Computed values

Q: What does PBEsol ΔSCF on r²SCAN+rVV10 geometries give for a surface Co atom (bonded to 9 Co, and to Cl of the adsorbate; 0.1 Å above the adsorbate-free surface's top heavy atom; one of 2 alike) beside the adsorbed product of the step BCl3 → BCl2* + Cl* on bare Co(0001) slab (areal coverage of 1.19 per square nanometer) (remark: its lab check passed, but had no case like this; its calibration, in a metal, may not carry over; the product may have lower forms; about the mean of a spin-split line)?
A: The Co 2p3/2 binding energy (referenced to the Fermi level, calibrated to one measured line) is 778.16 eV.

Q: What does optB88-vdW//rev-vdW-DF2 give for the reaction SiH2Cl2* → SiHCl2* + H* on Si-terminated C54-TiSi2(111) precovered with 4.4 CH3CH(CH3)O per nm² (1.36 nm² cell) (remark: the same calculation in rev-vdW-DF2 missed its lab check on clean surfaces' barriers; the surface itself rearranges; the layer rearranges into a higher form than its reference, and a lower one may exist; an adsorbed state may be short-lived; the layer has a lower arrangement that the search missed; counts from the reactant's rearranged layer; the top may be too high, as its layer is in a higher form than the reactant's; the search may have missed a lower arrangement of the layer; getting through the layer probably has a higher barrier)?
A: The activation energy of the reverse reaction from the separately adsorbed products is 0.81 eV.

Q: What does r²SCAN+rVV10 give for the reaction AlMe3 → AlMe2* + Me* (dissociative adsorption) on (0001)-oriented SiO2 in the α-quartz phase with an uncovered, siloxane-bridged surface (computational cell spanning 1.44 nm^2) (remark: not checked against measurements)?
A: The adsorption energy prior to reaction (negative values indicate binding) is -0.57 eV.

Task: estimate the TASK on r²SCAN geometries result for CdTe (F-43m) with Al on 1.56% of the Cd sites (2.3×10²⁰ cm⁻³) (periodic array of neutral dopants, at the undoped r2SCAN+rVV10 lattice, no spin-orbit coupling) (remark: not checked against measurements).
Answer: VBM shift upon doping, with host-core alignment -0.024 eV, unfolded spectral weight of the valence band maximum 97 %, VBM weight on Al 0.0 %, CBM shift upon doping, with host-core alignment -0.052 eV, unfolded spectral weight of the conduction band minimum 99 % and Al-projected weight of the conduction-band edge 1.1 %

Q: What does RPBE give for Ti substituting for Si at the coincidence interface of tetragonal MoSi2(110) with Ti-terminated TiN(111) (one solute atom per 0.71 nm², with TiN strained 0.9% and 0.6% to fit a 4:9 surface-cell match at 0.1° rotation) (remark: the same calculation in r2SCAN missed its lab check; an idealized interface, with no sites tried inside the TiN; the conductor would break within itself first)?
A: The Δ(2γ_int) per solute atom in the Rice-Wang model, solute on the MoSi2 fracture surface (negative = embrittling) is -0.83 eV.

Q: What does DFT (r2SCAN) give for Cd migration by the vacancy mechanism in Nb4N3 [I4/mmm] (on Nb's site, paired with a vacancy of Nb, rich limits set by the pure elements or spontaneous vacancies, ignoring other compounds) (remark: this method missed its lab check; diffusion in real samples may be far faster)?
A: The E_a for diffusion, equilibrium c_v, Nb-rich is 5.01 eV and the E_a for diffusion, equilibrium c_v, N-rich is 3.38 eV.

Task: estimate the DFT (r2SCAN) result for a Ga atom (neighbours O at 1.83, 1.87 and 1.87 Å; H at 1.69 Å; nearest metal Ga at 2.99 Å; 1.69 Å from the defect) at an O vacancy holding one H (charge +1; as H on metal; the missing O was bonded to 3 Ga; nearest metals Ga at 1.7 Å, Ga at 1.9 Å, Ga at 2.8 Å, Ga at 2.9 Å and Ga at 3.2 Å) in Ga2O3 in the amorphous phase (remark: not checked against measurements; a learned potential made the glass; without the cell's charged background, about 0.2 eV higher per unit of positive charge; with the core hole its sign may differ).
Answer: Ga 1s binding energy shift in the initial-state approximation, relative to the Ga mean in the pristine film 0.42 eV and initial-state Ga 1s core-level binding energy shift relative to the same atom in the defect-free structure 0.43 eV

Q: What does DFT (r2SCAN) give for a Ga atom (bonded to 4 O; 3.03 Å from the defect) at an O vacancy holding one H (charge +1; as H on metal; the missing O was bonded to 3 Ga; nearest metals Ga at 1.8 Å, Ga at 1.8 Å, Ga at 2.0 Å, Zn at 2.9 Å and Ga at 3.0 Å) in amorphous Ga-Zn oxide (Ga:Zn = 5:1) (remark: such values missed their lab check; a learned potential made the glass)?
A: The NQCC C_Q for Ga-71 is 18.6 MHz and the asymmetry parameter of the nuclear quadrupole interaction is 0.26.

Task: estimate the r²SCAN on HSE06 geometries result for a nearest-neighbor Si_Hf–Zr_Hf pair in monoclinic HfO2 (charge +1, spin 1/2, about C1 symmetry, nucleus: Si with 5 O at 1.70 to 1.89 Å, part of the defect, 2.76 Å from the atom with the most spin).
Answer: net spin within the atom's Voronoi cell -0.007 electrons

Task: estimate the optB88-vdW on rev-vdW-DF2 geometries result for an ordered monolayer of the thiol C11H22S (R-SH → RS* + ½ H2, R = undec-10-enyl) on adsorbate-free Au(111) surface (molecules packed at 5.49 per nm², 2 to a cell) (remark: not checked against measurements; noisy by about 0.05 eV; without the herringbone reconstruction).
Answer: surface work function prior to functionalisation 5.49 eV

Q: What does harmonic transition-state theory on r²SCAN+rVV10//rev-vdW-DF2 give for the reaction Ir(acac)3* → Ir(CH3C(O)CC(CH3)O)(acac)2* + H* on Ir(211) predosed with 1.1 acac per nm² (1.82 nm² cell, acac: acetylacetonate) (remark: the same calculation in rev-vdW-DF2 missed its lab check on clean surfaces' barriers; may be too fast, as any rise to the separated fragments isn't counted)?
A: The log10 k_f(200 °C) in s⁻¹ is 4.4, the log10 k_f(300 °C) in s⁻¹ is 6.0 and the log10 k_f(400 °C) in s⁻¹ is 7.1.

Q: What does rev-vdW-DF2//r²SCAN+rVV10 give for the etch step *ZnF2 + *O + HF(g) + HF(g) → *ZnF2-F + *O-H + HF(g), where F is shared with Zn and Zn (HF splitting its H-F bond over ZnF2 and O, with a second HF as the proton's relay) on fluorinated wz-ZnO(0001), 5.6 bridging F/nm² (lateral cell size: 1.08 nm²) (remark: not checked against measurements; a barrierless path may exist; a higher saddle may lie on the way; the polar slab has an unscreened field; the saddle covers only a later part of the step)?
A: The activation energy from the adsorbed state is 0.56 eV and the transition-state energy minus the sum of the isolated reactant energies is -1.13 eV.

Q: What does PBE0-D3(BJ)//ωB97X-D3(BJ) give for the gas-phase abstraction Rh(EtCp)(CO)2 + Br → Rh(cyclo[C(CHCH3)CHCHCHCH])(CO)2 + HBr (remark: the same calculation in ωB97M-V missed its lab check on transition metals' reaction enthalpies)?
A: The enthalpy change of the reaction at 298 K is -7.4 kJ/mol.

Q: What does DFT (r2SCAN) give for an In atom (with a share of the trapped electrons; neighbours O at 2.10, 2.32, 2.35, 2.39 and 2.47 Å; nearest metal Zn at 2.72 Å; 2.86 Å from the defect) at interstitial H (charge -1; as a hydroxyl; nearest metals Zn at 2.6 Å, In at 2.7 Å, Ga at 2.8 Å, In at 2.9 Å and In at 2.9 Å) in amorphous 5:1:6 indium-gallium-zinc oxide (remark: a learned potential made the glass; it may ionize in a larger cell; metals trap two of the electrons, and in HSE06 such forms are almost never as stable as charge +1)?
A: The n_s(defect) − n_s(no defect) within the same atom's sphere is 0.18.

Task: estimate the PBEsol ΔSCF on r²SCAN+rVV10 geometries result for a surface F atom (bonded to Si, and to Ta of the adsorbate; level with the adsorbate-free surface's top heavy atom) beside intact adsorbed TaCl5 on β-Si3N4(0001) surface with 6.0 F and 6.0 NH per nm² (areal coverage of 0.67 per square nanometer) (remark: its lab check passed, but had no case like this).
Answer: F 1s core ionization energy (relative to the vacuum level of the surface with no adsorbate, calibrated using one experimental peak) 692.33 eV

Task: estimate the PBEsol on HSE06 geometries result for Rh on Ga's site in wurtzite GaN [P63mc] (charge 0, spin 1, about C3v symmetry, nucleus: Rh with 4 N at 1.99 to 2.07 Å, part of the defect and with the most spin) (remark: transition-metal guests' couplings missed their lab check; the orbital term is left out, and may be large).
Answer: Fermi contact hyperfine coupling of ¹⁰³Rh 21.9 MHz and anisotropic ¹⁰³Rh hyperfine constant b (A∥ = a + 2b) 14.9 MHz

Q: What does DFT (r2SCAN) give for the screw-oriented perfect dislocation in GaAs [No. 216] (Burgers vector 1/2⟨110⟩, line along ⟨110⟩, core structure: shuffle set, in the middle of a six-membered ring, dipole array with cores 20 Å apart) (remark: not checked against measurements)?
A: The most acute bond angle at the dislocation core is 90 °, the largest bond angle in the core is 131 °, the (ΔV/V_bulk)_min of the atomic Voronoi cells at the core is -2.2 % and the maximum Voronoi volumetric strain of an atom in the core, relative to bulk is 1.8 %.

Task: estimate the result of a collision-limit estimate on CCSD(T)//PBE0-D3(BJ) for the gas-phase reaction W(PF3)5 → W(PF3)4 + PF3 (remark: not checked against measurements).
Answer: upper limit of log10 k∞ (k∞ in s⁻¹) at 200 °C -1.5, upper limit of log10 k∞ (k∞ in s⁻¹) at 300 °C 2.0 and upper limit of log10 k∞ (k∞ in s⁻¹) at 400 °C 4.5

Task: estimate the rev-vdW-DF2 on r²SCAN+rVV10 geometries result for one Cd atom on free-standing graphene with a six-atom hole (one ring) whose 6 rim atoms each carry one F (remark: the same calculation in r2SCAN+rVV10 missed its lab check; a lower state that displaces an atom of the sheet isn't counted; a site away from the opening is lower).
Answer: depth of the deepest binding site below the free-atom energy (positive if bound) 0.09 eV and relative energy of the deepest site (zero: adatom on pristine sheet) 0.05 eV

Task: estimate the r²SCAN+rVV10 result for initially bare Si(100), with buckled dimers (p(2×2)), after adsorbing 0.8 S per nm² (1.18 nm² cell) (remark: from a provisional projection).
Answer: baseline mean ICOHP per surviving Si–Si back bond, prior to modification, surface Si that goes on to bond 1 added S -5.59 eV and avg. ICOHP (Si–Si back bonds, intact), after modification, surface Si bound to 1 added S -5.18 eV

Task: estimate the harmonic transition-state theory on optB88-vdW//rev-vdW-DF2 result for the dissociation of adsorbed SiH3CH3 into adsorbed SiH2CH3 and H on the C-covered, Si-terminated Mo3Si(110) surface (11.1 C nm⁻²) (periodic surface cell of 1.35 square nanometres) (remark: the same calculation in rev-vdW-DF2 missed its lab check on clean surfaces' barriers; the layer has a lower arrangement that the search missed; the surface itself rearranges; counts from the reactant's rearranged layer; may include a further rebuilding of the surface; any barrier to entering the layer is left out).
Answer: log10 of the unblocked reaction probability per gas-surface encounter at 300 °C (no blocking by the layer) -4.3

Q: What does r²SCAN with semicore states give for an O atom (bonded to 3 In and 1 Zn at 1.97 to 2.27 Å) in amorphous In-Zn oxide (In:Zn = 2:1) (defect-free, quenched sample 4) (remark: such values missed their lab check; a learned potential made the glass)?
A: The C_Q (e²qQ/h) of ¹⁷O is -2.15 MHz.

Q: What does r²SCAN+rVV10 give for the band of the umbrella of CH3 bonded to Pt (the higher in wavenumber of 2 such; one mode per cell) at the reacting site after the step Pt(MeCp)Me3 → C9H15Pt* + H* (Pt(MeCp)Me3 dissociates at a C-H bond of the ring's methyl) on Ru(0001) + 1/4 ML O (hcp hollows, 2×2) (slab model with a cell area of 1.0 nm²) (remark: such values missed their lab check in r2SCAN+rVV10; the product may have lower forms)?
A: The ν̃_harm is 1277 cm⁻¹ and the harmonic band position after H → D exchange is 977 cm⁻¹.

Task: estimate the HSE06-D3(BJ)//r²SCAN+rVV10 result for the reaction SiHCl2* → SiCl2* + H* (decomposition of an adsorbed fragment; the group's H moves to a surface Ge atom that is two bonds from its site) at the two atoms of one dimer (Ge-SiHCl2 and Ge-H) on Ge-terminated Si(001)-(2×1), clean apart from the reaction site, with Ge as the top atomic layer (2.36 nm² simulation cell) (remark: not checked against measurements; a bare dimer is flat rather than buckled in some state; the reference surface relaxed to a lower form).
Answer: reaction energy ΔE 0.84 eV and ΔE_r to the product at the lowest-energy site found -0.24 eV

Task: estimate the PBEsol on rescaled r²SCAN geometries result for decohesion at a (111) layer of interstitial fluorine atoms in Rh [No. 225] (4.0 F atoms/nm² (1 per 4 primitive surface cells), charge-neutral supercell, cleaved between atomic layers 2.19 Å apart) (remark: not checked against measurements; may be of another magnetic state).
Answer: change in relaxed ideal work of fracture per F atom (energy at the new surface minus that in the bulk, negative if embrittling) -5.65 eV, change in relaxed work of separation ΔW_sep/W_sep,0 relative to the pure crystal -74.6 % and Griffith work of fracture after relaxation (both fracture surfaces together) 1.249 J m⁻²

Q: What does hybrid DFT (HSE06) give for a nearest-neighbor Hf_Al–V_O pair in alpha-Al2O3 [No. 167] (ground-state configuration in each charge state) (remark: the supercell may bias an open shell's anisotropy; not checked against measurements)?
A: The CTL (+1/0) referenced to the valence band edge, cell volume changed hydrostatically by -1.5% is 5.499 eV, the CTL (+1/0) referenced to the valence band edge, cell volume changed hydrostatically by +1.5% is 5.446 eV, the CTL (+1/0) referenced to the valence band edge, -2% in-plane biaxial strain on (001) is 5.384 eV, the CTL (+1/0) referenced to the valence band edge, +2% in-plane biaxial strain on (001) is 5.315 eV, the defect level E(+1/0) − E_v in the most stable orientation, uniaxially stressed along [100] to -1% strain is 5.427 eV and the defect level E(+1/0) − E_v in the most stable orientation, uniaxially stressed along [100] to +1% strain is 5.427 eV.

Q: What does LAK on r²SCAN geometries give for an O atom (bonded to 1 In, 1 Ga and 1 Zn at 1.84 to 2.07 Å) in amorphous 1:2:1 indium-gallium-zinc oxide (defect-free, melt-quenched sample 7) (remark: such values missed their lab check; a learned potential made the glass)?
A: The C_Q (e²qQ/h) of ¹⁷O is -3.55 MHz.

Q: What does HSE06//r²SCAN+rVV10 give for originally adsorbate-free bixbyite Y2O3(111) following oxygen-to-bromine exchange (6.2 O removed per nm², 2 Br added per O removed) (in-plane supercell area: 1.94 nm2) (remark: a rebuilt layer, which a real surface needn't reach)?
A: The valence band maximum of the slab's upper half relative to vacuum is -8.15 eV and the lowest empty level of the top half of the slab, measured from vacuum is -3.65 eV.

Task: estimate the r²SCAN with semicore states result for a Zn atom (bonded to 5 O at 2.04 to 2.12 Å) in amorphous In-Zn oxide (In:Zn = 1:3) (defect-free, quenched sample 7) (remark: such values missed their lab check; a learned potential made the glass).
Answer: ⁶⁷Zn NMR quadrupolar coupling parameter C_Q 12.5 MHz

Q: What does HSE06//r²SCAN+rVV10 give for a structurally rearranged, initially clean (001) face of monoclinic ZrO2 with 8.4 oxygen atoms per square nanometer each replaced by 2 F (in-plane supercell area: 1.07 nm2) (remark: a rebuilt layer, which a real surface needn't reach)?
A: The vacuum level shift relative to the unmodified surface, referenced to the electrostatic potential deep in the slab is 1.46 eV.

Task: estimate the PBE0-D3(BJ)/SMD//B3LYP-D4 with 12 explicit outer waters result for the acid dissociation [Pd(C2O4)(H2O)2] ⇌ [Pd(C2O4)(OH)(H2O)]⁻ + H⁺ in water (ligand, in any protonation state: oxalate) (remark: the same calculation in ωB97M-V/SMD missed its lab check; the method's mean absolute error on like measurements is 2.2 log units).
Answer: acidity constant pK_a at 25 °C 6.8

Task: estimate the HSE06 on r²SCAN geometries result for an O atom (bonded to 3 In and 1 Zn; 2.81 Å from the defect) at an O vacancy holding one H (charge -1; as H on metal; the missing O was bonded to 2 In and 2 Zn; nearest metals Zn at 1.9 Å, In at 2.2 Å, In at 2.3 Å, Zn at 2.3 Å and Zn at 3.0 Å) in amorphous 3:1:1 indium-gallium-zinc oxide (remark: such values missed their lab check; a learned potential made the glass; it may ionize in a larger cell; metals trap two of the electrons, and in HSE06 such forms are almost never as stable as charge +1).
Answer: C_Q (e²qQ/h) of ¹⁷O 3.29 MHz